MoPdSe₄ (P2₁/c) by HSE06 (remark: doubtful: a missing or small moment may come from starting with too little spin, or none) → volume 19 Å³/atom
MnPtCu₂ (100) (I4/mmm), 7.4 Å film by PBEsol+DMFT → largest lasting moment of a d shell in the paramagnet 4.049 μB, largest instantaneous moment of a d shell 4.115 μB
Sn₅BiSe₆ (C2/m) by PBEsol → bulk modulus 54 GPa
CaAg2GeSi (I4mm), (100) surface, 8.5 Å film by HSE06 → work function 3.9 eV
Sr₂Ca (I4/mmm) by r²SCAN → lattice constant a 4.233 Å, lattice constant c 17.42 Å, density 2.291 g/cm³, mean distance to the nearest neighbour 4.100 Å, shortest distance between two atoms 4.100 Å
In₆TeO₁₂ (R-3), S incorporated on the O sublattice (2-fold site), 4.17% S by TASK → median energy of the optical transitions 9.856 eV
MnNiCu₂ (100) (I4/mmm), 3.5 Å film by HSE06 → net moment 1.4 μB/atom
NiZn₅ (Amm2) by SevenNet-l3i5 (machine-learned potential) → volume 14 Å³/atom
Sn₂Ge₂Si₉C (Cm) by PET-OMat-S (machine-learned potential) → volume 21 Å³/atom
TiMnS4 (P2/m), sheet, 1 layer by HSE06 → net moment 0.5 μB/atom
Cs₄TlCl₅ (110) (I4), 7.6 Å film by PBEsol → surface energy 0.2 J/m2
Ta4NbCN4 (P3m1), neutral Ta-on-Nb antisite, 40-atom cell, from the pure elements by AM05 (remark: doubtful: it includes the strain energy of another functional's geometry) → defect formation energy 0.0 eV
sphalerite-type CdSe (110), 4.3 Å film by LDA → surface energy 0.4 J/m2
GaAl2AsSb2 (I-4m2), (100) surface, 4.2 Å film by PBEsol → electron affinity 3.8 eV
Zr2ZnN (P63/mmc), B substituting for N, 12.5% B by r²SCAN+SOC → density of states within about 0.4 eV of the Fermi level 0.521 states/eV per atom
LaNi₂GeN (C2/c), neutral N-site vacancy, 30-atom cell by HSE12s → density of states within about 0.4 eV of the Fermi level 0.366 states/eV per atom
Mo₂Ru₅ (0001) (R-3m), 15.5 Å film by r²SCAN → density of states within about 0.2 eV of the Fermi level 1.093 states/eV per atom
AlSb (100) (P4₂/mnm), 11.2 Å film by SOGGA (remark: doubtful: it includes the strain energy of another functional's geometry) → surface energy 0.4 J/m2
Zr₃MoSi₂ (Pmc2₁), Cr incorporated on the Mo sublattice, 1 in 4 by HSE06 (remark: doubtful: it includes the strain energy of another functional's geometry) → substitution energy 1.0 eV
LiAl₃Cu₁₂ (Im-3m) by vdW-DF3-opt1 → density of states within about 0.4 eV of the Fermi level 0.301 states/eV per atom
K4Si2AsP3 (Cm) by r²SCAN → hole mass (harmonic mean over directions) 0.952 m_e, shear modulus (Hill average) 13.53 GPa, Young's modulus (Hill average) 34.60 GPa, energy of mixing from K2SiP2 and K2SiAs2 in the Ibam structure 1.342 meV/atom, Poisson's ratio (Hill average) 0.279, longitudinal speed of sound in a polycrystal 4.403 km/s
Pd₂MnTe₄ (I4₁/amd), Sb incorporated on the Te sublattice, 1 in 16 by PBEsol → lattice constant a 7.834 Å, lattice constant c 11.05 Å, mean distance from the doped site to its 4 nearest neighbours 2.650 Å, change in volume per atom -0.206 %
Ni5CuAl4 (P4/mmm), (110) surface, 6.1 Å film by HSEsol → density of states within about 0.2 eV of the Fermi level 0.435 states/eV per atom
W₂Mo₂GeSi₇ (P4mm), neutral W-site vacancy (next to 4 Ge and 6 Si), 48-atom cell by optPBE-vdW → density of states within about 0.4 eV of the Fermi level 0.196 states/eV per atom
BaLaCuS₂Se (Cmcm), neutral Ba-site vacancy, 36-atom cell by PBEsol → calculated widest gap near the Fermi level 1.440 eV, calculated gap between filled and empty levels 0.000 eV
Ba₂NiGe (11-20) (R3m), 8.5 Å film by WC → density of states within about 0.2 eV of the Fermi level 0.888 states/eV per atom
Ba₂HgIn (Immm) by r²SCAN → calculated band gap 0.0 eV
BaAuSb (P63/mmc) by SG4 → calculated gap between filled and empty levels 0.000 eV
ThIrAl (P-62m) by r²SCAN+D3(BJ) → density of states within about 0.2 eV of the Fermi level 0.526 states/eV per atom
Sc₅PBiAs₃ (Imm2) by r²SCAN → mean distance from As to its 6 nearest neighbours 2.768 Å
RbNa₂SbO₄ (100) (I-42m), 8.9 Å film by PBEsol → ionization energy 6.3 eV
CoPt₂Ge₄ (010) (C2/m), 8.3 Å film by HSE06 (remark: doubtful: it includes the strain energy of another functional's geometry) → surface energy 1.4 J/m2